## CHCHCHCHCH + O → CHCHCHCHC + OH reaction with all species adsorbed on Ir(111)
rev-vdW-DF2 results
remark: this method missed its lab check
reaction barrier referenced to the separately adsorbed reactants: 1.38 eV